Formula; System; Theory; Remark; Result
amorphous SiO2 of low density; reaction Si-O + HCl → Si-Cl + H-O of one molecule with one Si-O bond, at one 1.62 Å bond picked for a low transition state, with the attacked Si bonded to 4 O, and the leaving O to 2 Si at an angle of 129° to the bond; rev-vdW-DF2 on r2SCAN+rVV10 geometries; "the same calculation in r2SCAN+rVV10 missed its lab check on reaction energies; the glass is a bond-switching model; the attacked bond doesn't fully break"; energy of the product minus that of the free molecule plus the empty glass 0.43 eV
reaction HfCp(NH)Cl* → HfCp(NH)* + Cl* on Hf/N-terminated HfN(100); -; optB88-vdW//rev-vdW-DF2; this method puts whole depositions too far uphill; reaction energy with each species adsorbed separately 0.22 eV
loss of N(CH₃)₃ from surface-bound AlH₂(N(CH₃)₃), giving AlH₂* + N(CH₃)₃*, on Al/Ru-terminated RuAl(110); -; rev-vdW-DF2; this method puts whole depositions too far uphill; reaction energy with each species adsorbed separately 0.49 eV
Cl-transfer step from adsorbed Al(CH₃)Cl to the Ni(111) surface, Al(CH₃)Cl* → Al(CH₃)* + Cl*; -; RPBE//rev-vdW-DF2; this method puts whole depositions too far uphill; reaction energy with each species adsorbed separately -0.08 eV
elementary step SiHCl₃* → SiHCl₂* + Cl* on the Si termination of tetragonal WSi₂(112) at 12.9 nm⁻² O precoverage; surface cell area 1.24 nm²; RPBE//rev-vdW-DF2; "not checked against measurements; the surface itself rearranges; may include a further rebuilding of the surface"; reaction energy with each species adsorbed separately -0.08 eV
reaction Ni(iPr-dad)* → Ni(CH3CH(CH2)NCHCHNCH(CH3)CH3)* + H* on Al-terminated NiAl(100); iPr-dad: 1,4-diisopropyl-1,4-diazabutadiene; optB88-vdW//rev-vdW-DF2; this method puts whole depositions too far uphill; reaction energy with each species adsorbed separately -0.77 eV
fluorinated monoclinic HfO2(-111), with 18.3 F per nm²; ligand transfer F* + CF3COOH → CF3COO* + HF, which hands CF3COO to a top Hf atom (originally bonded to 5 F and 3 O), 1.31 nm² cell; r2SCAN+rVV10; "not checked against measurements; the ligand ends on another atom; the starting site has a lower form; the surface is metastable, as it has a lower form"; ΔEr from isolated reactants to desorbed products -0.37 eV
reaction H2* → 2 H* on Al/Rh-terminated RhAl(110) precovered with 15.8 Al per nm²; surface cell area 1.01 nm²; r2SCAN+rVV10//rev-vdW-DF2; "not checked against measurements; the surface itself rearranges"; reaction energy with each species adsorbed separately 0.03 eV
H₂(ads) → 2 H(ads) on Ru(0001) covered with 2.9 CH₂CHCH₂ nm⁻²; surface cell area 1.02 nm²; rev-vdW-DF2; not checked against measurements; reaction energy with each species adsorbed separately -0.75 eV
amorphous HfAl2O5; reaction Al-O + HCl → Al-Cl + H-O of one molecule with one Al-O bond, lowest found in a search over such bonds; r2SCAN on r2SCAN+rVV10 geometries; "the same calculation in r2SCAN+rVV10 missed its lab check on reaction energies; a learned potential made the glass; the search is unsure in glasses with a metal; includes a lasting rearrangement of the glass"; energy of the product minus that of the free molecule plus the empty glass -0.05 eV
Ta₃N₅ with an amorphous structure; reaction Ta-N + CH3OH → Ta-OCH3 + H-N of one molecule with one Ta-N bond, attack at the Ta of one TaN6 unit, on a typical 2.04 Å bond whose leaving N is shared by 4 Ta at 99°, 112° and 127° to it; rev-vdW-DF2 on r2SCAN+rVV10 geometries; "the same calculation in r2SCAN+rVV10 missed its lab check on reaction energies; a learned potential made the glass; other bonds change too; the search is unsure in glasses with a metal; the molecule splits at another bond first; the attacked bond doesn't fully break"; energy of the product minus that of the free molecule plus the empty glass 0.96 eV
reaction Al(acac)(CH3)* → Al(CH3)* + acac* on Al/Cu-terminated θ-CuAl2(101); acac: acetylacetonate; optB88-vdW//rev-vdW-DF2; this method puts whole depositions too far uphill; reaction energy with each species adsorbed separately 0.94 eV
the reaction AlHI* → AlH* + I* on Al-terminated D023-ZrAl3(110); -; rev-vdW-DF2; this method puts whole depositions too far uphill; reaction energy with each species adsorbed separately -0.13 eV
Ge(110) with one H on each top Ge atom; "etch step (*Ge)(*GeH)GeI2 + I(g) → (*GeH)GeI3 + *Ge• (I• breaking the Ge-Ge back bond; once the site has reacted with 1 HI), 1.36 nm² surface cell"; HSE06-D3(BJ)//r2SCAN+rVV10; "not checked against measurements; without the halogen atom's spin-orbit coupling"; reaction energy ΔEr from the isolated reactants to the product -2.06 eV
reaction Si₂H₆* + Cl* → SiH₃SiH₂* + HCl* on Si-terminated NbSi₂(101̄2) precovered with 9.1 Cl per nm²; surface cell area 1.53 nm²; optB88-vdW//rev-vdW-DF2; "not checked against measurements; the surface itself rearranges; the layer rearranges into a lower form than its reference; an adsorbed state may be short-lived; it may split as it lands; the layer rearranges into a higher form than its reference, and a lower one may exist; the layer has a lower arrangement that the search missed; the search may have missed a lower arrangement of the layer; may include a further rebuilding of the surface"; reaction energy with each species adsorbed separately 1.48 eV
transfer of the cyclo[CCHCHCHCH] ligand from adsorbed Ti(cyclo[CCHCHCHCH])Cl₃ to the Si/Ti-terminated Ti₅Si₃(0001) surface to leave adsorbed TiCl₃; -; RPBE//rev-vdW-DF2; "this method puts whole depositions too far uphill; a bond is so stretched that an adsorbate may be little more than its pieces; the program warned about an electronic state"; reaction energy with each species adsorbed separately -0.67 eV
the reaction Si3H8* → SiH3SiHSiH3* + H* on Si-terminated CoSi2(111) precovered with 2.7 Me-amd per nm²; 1.49 nm² cell, Me-amd: N,N'-dimethylacetamidinate; optB88-vdW//rev-vdW-DF2; "not checked against measurements; the layer rearranges into a lower form than its reference; the layer has a lower arrangement that the search missed"; reaction energy with each species adsorbed separately -0.15 eV
reaction Ir(C2H4)2(acac)* + H* → Ir(C2H4)2* + Hacac* on Ir(211); Hacac: acetylacetone (enol), acac: acetylacetonate; rev-vdW-DF2; this method puts whole depositions too far uphill; reaction energy with each species adsorbed separately -1.63 eV
splitting of CH₃C(CH)N* into CH₃CN* and CH* on the (010) face of NiSi terminated by nickel and silicon (b the shortest axis, c the longest); -; r2SCAN+rVV10//rev-vdW-DF2; not checked against measurements; reaction energy with each species adsorbed separately -0.02 eV
CHCCHCHCO(ads) → CHCHCCH(ads) + CO(ads) on Pt(111); -; r2SCAN+rVV10//rev-vdW-DF2; not checked against measurements; reaction energy with each species adsorbed separately -0.59 eV
SiH₂CH₃* dissociation to SiHCH₃* + H* over Si-terminated HfSi(210) (lattice constants b < c < a); -; RPBE//rev-vdW-DF2; not checked against measurements; reaction energy with each species adsorbed separately 0.16 eV
elementary step CH₃CH₂CH* → CH₃CH₂C* + H* on the Al/Cu-terminated η2-CuAl(001) surface, with cell axes ordered b < c < a; -; r2SCAN+rVV10//rev-vdW-DF2; not checked against measurements; reaction energy with each species adsorbed separately 0.44 eV
bare Si0.5Ge0.5(100), with buckled dimers (p(2×2)); etch step ClF3(g) → ClF (near the surface, with no covalent bond to it) + F (on 1 Ge) + F (on 1 Si) (ClF3 breaking its Cl-F bond), 1.22 nm² cell; r2SCAN+rVV10; "not checked against measurements; a lower product lies off this path; one random arrangement of the alloy"; energy of the product state with respect to the non-interacting reactants -6.75 eV
amorphous Al2SiO5; reaction Si-O + HCl → Si-Cl + H-O of one molecule with one Si-O bond, at one 1.61 Å bond picked for a low product, with the attacked Si bonded to 4 O, and the leaving O to 1 Si and 1 Al at an angle of 113° to the bond; r2SCAN+rVV10; "this method missed its lab check on reaction energies; a learned potential made the glass; other bonds change too; the search is unsure in glasses with a metal; the molecule splits at another bond first"; energy of the product minus that of the free molecule plus the empty glass 0.01 eV
GeSe with an amorphous structure; reaction Ge-Ge + H2O → Ge-OH + H-Ge of one molecule with one Ge-Ge bond, single reaction site chosen for low ETS, 2.65 Å bond, first shell of attacked Ge: 2 Se and 2 Ge, of leaving Ge: 2 Se and 2 Ge, θ at the leaving atom = 99°, 108° and 140° relative to the bond; r2SCAN on r2SCAN+rVV10 geometries; "the same calculation in r2SCAN+rVV10 missed its lab check on reaction energies; a learned potential made the glass"; energy of the product minus that of the free molecule plus the empty glass 0.79 eV
splitting of surface-bound N₂H₄ into 2 surface-bound NH₂ fragments on the (110) face of molybdenum already carrying 12.5 CO per square nanometer; surface cell area 1.12 nm²; optB88-vdW//rev-vdW-DF2; not checked against measurements; reaction energy with each species adsorbed separately -1.28 eV
CNH₂* → NH₂* + C* on Al-terminated Ni₂Al₃(101̄1); -; RPBE//rev-vdW-DF2; not checked against measurements; reaction energy with each species adsorbed separately -1.56 eV
phosphosilicate glass with one P to eight Si (modelled as Si32P4O74); reaction P=O + H2 → P(H)-OH of one molecule with one P=O bond, at one 1.45 Å bond picked for a low product, with the attacked P bonded to 4 O, and the double bond's O to 1 P; rev-vdW-DF2 on r2SCAN+rVV10 geometries; "the same calculation in r2SCAN+rVV10 missed its lab check on reaction energies; the glass is a bond-switching model"; energy of the product minus that of the free molecule plus the empty glass 0.59 eV
GeS₂ with an amorphous structure; reaction S-S + CH3OH → S-OCH3 + H-S of one molecule with one S-S bond, lowest-lying among such bonds considered; r2SCAN+rVV10; "this method missed its lab check on reaction energies; a learned potential made the glass"; energy of the product minus that of the free molecule plus the empty glass 0.47 eV
H abstraction from CH₃OH* forming CH₃O* and H* on Rh(111) functionalized with 1.3 acac per nm²; 1.57 nm² cell, acac: acetylacetonate; rev-vdW-DF2; not checked against measurements; reaction energy with each species adsorbed separately -0.04 eV
the reaction Si3H8* → SiH3SiHSiH3* + H* on Si-terminated MnP-type RhSi(011) (axes b < a < c) precovered with 8.8 Cl per nm²; 1.58 nm² cell; RPBE//rev-vdW-DF2; "not checked against measurements; an adsorbed state may be short-lived"; reaction energy with each species adsorbed separately -0.79 eV
amorphous Ga2O3; reaction Ga-O + H2S → Ga-SH + H-O of one molecule with one Ga-O bond, at one 2.01 Å bond picked as typical, with the attacked Ga bonded to 6 O, and the leaving O to 3 Ga at angles of 107° and 131° to the bond; r2SCAN+rVV10; "this method missed its lab check on reaction energies; a learned potential made the glass; other bonds change too; the search is unsure in glasses with a metal"; energy of the product minus that of the free molecule plus the empty glass 1.19 eV